First-principles data

1. SnZn2Ag5 in Immm, orthorhombic, 119Sn Mössbauer spectrum: r²SCAN δ_IS (Sn, rel. to CaSnO3 or SnO2) 2.55 mm/s, Mössbauer quadrupole splitting of tin -0.20 mm/s, principal component of the electric field gradient at the tin site 2.37 ×10²¹ V/m², η_Q(Sn) 0.14
2. SnInLiCl4 in P21/m, monoclinic, 119Sn Mössbauer spectrum: r²SCAN+rVV10 δ_IS (Sn, rel. to CaSnO3 or SnO2) 3.64 mm/s, Mössbauer quadrupole splitting of tin 1.44 mm/s, principal component of the electric field gradient at the tin site -17.4 ×10²¹ V/m², η_Q(Sn) 0.14
3. Pd9CuSn2 in P4/mmm, 119Sn Mössbauer spectrum: r²SCAN δ_IS (Sn, rel. to CaSnO3 or SnO2) 1.60 mm/s, Mössbauer quadrupole splitting of tin 0.13 mm/s, principal component of the electric field gradient at the tin site -1.62 ×10²¹ V/m², η_Q(Sn) 0.00
4. SnAu6Ba2Sb in C2/m, monoclinic, 119Sn Mössbauer spectrum: r²SCAN δ_IS (Sn, rel. to CaSnO3 or SnO2) 1.84 mm/s, Mössbauer quadrupole splitting of tin 0.61 mm/s, principal component of the electric field gradient at the tin site -6.64 ×10²¹ V/m², η_Q(Sn) 0.82
5. SnBi2Te4 in Cmcm, orthorhombic, 119Sn Mössbauer spectrum: r²SCAN+rVV10 δ_IS (Sn, rel. to CaSnO3 or SnO2) 3.50 mm/s, Mössbauer quadrupole splitting of tin -1.65 mm/s, principal component of the electric field gradient at the tin site 19.7 ×10²¹ V/m², η_Q(Sn) 0.19
6. SnRh5Mg2P2 in P4/mbm, tetragonal, 119Sn Mössbauer spectrum: r²SCAN δ_IS (Sn, rel. to CaSnO3 or SnO2) 1.45 mm/s, Mössbauer quadrupole splitting of tin -0.08 mm/s, principal component of the electric field gradient at the tin site 1.00 ×10²¹ V/m², η_Q(Sn) 0.00
7. Sn2PdSrGe in I4mm, tetragonal, 119Sn Mössbauer spectrum: r²SCAN δ_IS (Sn, rel. to CaSnO3 or SnO2) 2.22 mm/s, Mössbauer quadrupole splitting of tin -1.46 mm/s, principal component of the electric field gradient at the tin site 17.3 ×10²¹ V/m², η_Q(Sn) 0.37
8. SnInTe2 in R-3m, rhombohedral, 119Sn Mössbauer spectrum: r²SCAN+rVV10 δ_IS (Sn, rel. to CaSnO3 or SnO2) 3.36 mm/s, Mössbauer quadrupole splitting of tin 0.05 mm/s, principal component of the electric field gradient at the tin site -0.62 ×10²¹ V/m², η_Q(Sn) 0.00
9. SnGdGe in Cmcm, orthorhombic, 119Sn Mössbauer spectrum: r²SCAN δ_IS (Sn, rel. to CaSnO3 or SnO2) 2.11 mm/s, Mössbauer quadrupole splitting of tin 1.57 mm/s, principal component of the electric field gradient at the tin site -18.8 ×10²¹ V/m², η_Q(Sn) 0.18
10. SnSrRbSe3 in Cmcm, orthorhombic, 119Sn Mössbauer spectrum: r²SCAN+rVV10 δ_IS (Sn, rel. to CaSnO3 or SnO2) 2.28 mm/s, Mössbauer quadrupole splitting of tin -1.06 mm/s, principal component of the electric field gradient at the tin site 12.4 ×10²¹ V/m², η_Q(Sn) 0.43
11. SnGa4Te7 in Pc, monoclinic, 119Sn Mössbauer spectrum: r²SCAN+rVV10 δ_IS (Sn, rel. to CaSnO3 or SnO2) 3.36 mm/s, Mössbauer quadrupole splitting of tin 0.93 mm/s, principal component of the electric field gradient at the tin site -10.6 ×10²¹ V/m², η_Q(Sn) 0.59
12. Zr2GaSn in P21/m, 119Sn Mössbauer spectrum: r²SCAN δ_IS (Sn, rel. to CaSnO3 or SnO2) 1.70 mm/s, Mössbauer quadrupole splitting of tin 0.57 mm/s, principal component of the electric field gradient at the tin site -6.73 ×10²¹ V/m², η_Q(Sn) 0.38
13. SnRhRuTi in F-43m, cubic, 119Sn Mössbauer spectrum: r²SCAN δ_IS (Sn, rel. to CaSnO3 or SnO2) 1.22 mm/s, Mössbauer quadrupole splitting of tin 0.00 mm/s
14. SnTiO4 in I41md, tetragonal, 119Sn Mössbauer spectrum: r²SCAN δ_IS (Sn, rel. to CaSnO3 or SnO2) 0.04 mm/s, Mössbauer quadrupole splitting of tin -0.49 mm/s, principal component of the electric field gradient at the tin site 5.92 ×10²¹ V/m², η_Q(Sn) 0.18
15. SnRb4O4 in P-1, triclinic, 119Sn Mössbauer spectrum: r²SCAN δ_IS (Sn, rel. to CaSnO3 or SnO2) 0.65 mm/s, Mössbauer quadrupole splitting of tin 0.30 mm/s, principal component of the electric field gradient at the tin site -3.39 ×10²¹ V/m², η_Q(Sn) 0.73
16. BiSnTi4 in C2/m, monoclinic, 119Sn Mössbauer spectrum: r²SCAN δ_IS (Sn, rel. to CaSnO3 or SnO2) 1.67 mm/s, Mössbauer quadrupole splitting of tin 0.37 mm/s, principal component of the electric field gradient at the tin site -4.35 ×10²¹ V/m², η_Q(Sn) 0.32
17. Sn12Zn4Ba in Im-3, cubic, 119Sn Mössbauer spectrum: r²SCAN δ_IS (Sn, rel. to CaSnO3 or SnO2) 2.41 mm/s, Mössbauer quadrupole splitting of tin 0.84 mm/s, principal component of the electric field gradient at the tin site -10.2 ×10²¹ V/m², η_Q(Sn) 0.07